First-principles data

Task: estimate the PBEsol on rescaled r2SCAN geometries result for a free-standing (111) slab, 0.46 nm thick, of tungsten (space group Im-3m) (5 ML thick) (remark: this method missed its lab check on elements' work functions).
Answer: work function 4.07 eV

Q: What does optB86b-vdW give for bilayer Ga2S3 in the α-In2Se3 structure with oppositely polarized layers (octahedral sides inward, AbBcA BaCcB stacking) (stacking sequence read from the bottom up, capital letters denote anions) (remark: not checked against measurements; sensitive to the choice of valence shells)?
A: The interlayer spacing between the facing atomic planes is 3.072 Å.

Task: estimate the DFT (r2SCAN) result for N_O in low-density a-InGaZnO4 (4.75 g/cm³) (charge -1, as a nitride ion, with N bonded to Zn at 1.89 Å, Zn at 1.94 Å, Zn at 1.95 Å, In at 2.04 Å) (remark: a learned potential made the glass).
Answer: highest harmonic wavenumber of the defect's atoms, with the host held 718 cm-1 and Bader charge of that N -1.50 e

Task: estimate the transition-state theory on r2SCAN+rVV10 result for the reaction Zr(NMe2)4 → Zr(NMe2)3* + NMe2* (Zr(NMe2)4 = tetrakis(dimethylamido)zirconium) at a full inhibitor layer of acetylacetone (enol) (bound by Hacac → C5H7O2* + ½ H2; 2.7 per nm²), less one molecule per cell, on bare Cu(111) surface (A = 1.48 nm², P = 10 Pa) (remark: not checked against measurements; the inhibitors move aside, over an unknown barrier; with estimated vibrations).
Answer: log10 of the prefactor of the reaction from the adsorbed state in s⁻¹ (250 °C) 13.1 and log10 of the rate constant of the reaction from the adsorbed state in s⁻¹ (250 °C) 8.1

Q: What does DD-r2SCAN give for selenium on the oxygen site (SeO) in α-alumina (total spin moment of 1 μB in the +1 charge state and 0 μB in the 0 charge state) (remark: one charge is never the lowest (negative U); such values missed their lab check)?
A: The relaxation energy (charge +1, from the geometry of charge 0) is 1.22 eV, the Huang Rhys factor (charge +1, from the geometry of charge 0) is 18, the effective phonon energy (charge +1, along the +1/0 configuration coordinate) is 59 meV, the relaxation energy (charge 0, from the geometry of charge +1) is 1.30 eV, the Huang Rhys factor (charge 0, from the geometry of charge +1) is 18 and the effective phonon energy (charge 0, along the +1/0 configuration coordinate) is 64 meV.

Task: estimate the DFT (PBEsol) result for perovskite SrTiO3 ((111) film clamped to the lattice of SrRuO3, space group R3c, pseudocubic axes a ≤ b ≤ c) (remark: not checked against measurements).
Answer: lattice constant a 3.895 Å, lattice constant b 3.895 Å, lattice constant c 3.895 Å, volume per formula unit 59.10 Å³, mean bond angle at the anions that join octahedra 170.3 degrees and largest deviation of a cell angle from 90° 0.1 degrees

Task: estimate the a mean-field microkinetic model on r2SCAN+rVV10//rev-vdW-DF2 (worse than guessing on published processes) result for thermal ALD of Al3Sc on Al/Sc-terminated Al3Sc(111) from Sc(Me-amd)3, then Al(N(CH3)2)3, then H2 (doses: 10 Pa for 2 s then 100 Pa for 10 s then 100 Pa for 10 s, with 5 s purges, Me-amd: N,N'-dimethylacetamidinate) (remark: this model missed its lab check; the precursor already loosens a ligand as it lands; the model has no sink for the precursor's carbon, so any that stays limits growth; saturation is unsure, as dense layers rebuild the surface; self-limited growth, off the film's composition, with solid ScN favoured).
Answer: net Al growth per cycle (400 °C) 0.00 atoms/nm² and net Sc growth per cycle (400 °C) 1.4 atoms/nm²

Q: What does DFT (r2SCAN) give for an interstitial N2 molecule in amorphous Ga2O3 (at a site beside a void where it rests at charge 0 as an N2 molecule, with N bonded to no metal, and N bonded to no metal, Fermi level at the conduction band minimum, against N2 gas) (remark: a learned potential made the glass; not checked against measurements; without dispersion; one site in one model)?
A: The formation energy (charge 0) is 1.33 eV.

Q: What does one-shot HSE06 on r2SCAN+rVV10 orbitals and geometries give for a free-standing (100)-oriented film of polar orthorhombic HfO2 (Pmn21, 7 cation layers thick) (Miller indices referred to a 3.4 × 5.1 × 3.8 Å cell, clean surface) (remark: not checked against measurements; it may have no barrier to the lower form; only metastable; the k-mesh can miss a band edge)?
A: The electron affinity (from the bulk band edge, mean of both faces) is 0.97 eV.

Q: What does rev-vdW-DF2 give for one lead atom on an unsupported, defect-free monolayer of 1H-NbS2 (transition state for permeation through the layer)?
A: The distance from the sheet's mid-plane is 0.82 Å, the Bader charge of Pb is 0.68 e, the Hirshfeld moment of Pb is 0.00 μB, the net spin moment is 0 μB, the shortest Pb-S distance is 2.41 Å and the shortest Pb-Nb distance is 2.70 Å.

Task: estimate the DD-PBE0 on HSE06 geometries result for carbon on the nitrogen site (CN) in w-aluminum nitride (charge 0, spin 1/2, about Cs symmetry, nucleus: N with 4 Al at 1.89 to 1.92 Å, 3.01 Å from the atom with the most spin, mean of 2 alike).
Answer: isotropic ¹⁴N hyperfine coupling a 5.49 MHz, axial ¹⁴N hyperfine coupling b (A∥ = a + 2b) 2.72 MHz, quadrupole coupling eQVzz/h of ¹⁴N 0.24 MHz and net spin on the atom (in its Voronoi cell) 0.049 electrons

Task: estimate the r2SCAN+rVV10//rev-vdW-DF2 result for the reaction of adsorbed N,N'-dimethylacetamidinate with adsorbed H2O to give adsorbed N,N'-dimethylacetamidine and adsorbed OH on Ru(0001) (HMe-amd: N,N'-dimethylacetamidine, Me-amd: N,N'-dimethylacetamidinate) (remark: not checked against measurements).
Answer: reaction energy (each species adsorbed separately) -0.22 eV

Q: What does DFT (r2SCAN) give for substitutional indium (InMo) in body-centered cubic molybdenum (remark: the same calculation in PBEsol missed its lab check)?
A: The relaxation volume is 3.8 Å³, the slope of the formation energy with tensile biaxial strain in the (110) plane is -72 meV/% and the slope of the formation energy with tensile strain under uniaxial stress along [100] is -33 meV/%.

Task: estimate the DFT (r2SCAN) result for an O atom (bonded to 1 In, 1 Ga and 1 Zn; 3.66 Å from the defect) at interstitial H (charge +1; as a hydroxyl; nearest metals Ga at 2.4 Å, Zn at 2.5 Å, Ga at 2.9 Å, In at 3.0 Å and In at 3.0 Å) in amorphous 1:3:2 indium-gallium-zinc oxide (remark: not checked against measurements; a learned potential made the glass; without the cell's charged background, about 0.2 eV higher per unit of positive charge; with the core hole its sign may differ).
Answer: initial-state O 1s binding-energy shift (relative to its element's mean in the defect-free film) 0.18 eV and initial-state O 1s binding-energy shift (relative to the same atom without the defect) 0.23 eV

Q: What does rev-vdW-DF2//r2SCAN+rVV10 give for the removal of one surface atom as AlO(g) on initially clean Al(110) after adsorption of 17.8 O atoms per nm² (A = 0.90 nm² per surface cell) (remark: not checked against measurements; a rebuilt layer, which a real surface needn't reach; an upper bound)?
A: The removal energy (at the easiest site found, with any ligands taken from the surface) is 6.68 eV.

Task: estimate the r2SCAN+rVV10 result for a 6-atom W cluster on a θ-TaN(0001) slab whose next N plane is replaced entirely by NH (unreacted on the surface) (remark: this method missed its lab check; a larger cell may hold a lower, longer shape; rests on an intact structure that is metastable against reacting with the surface; the program warned about an electronic state; the slab's magnetism may be an artefact; an idealized termination).
Answer: energy of the heaped or upright form less the flat-lying form -5.14 eV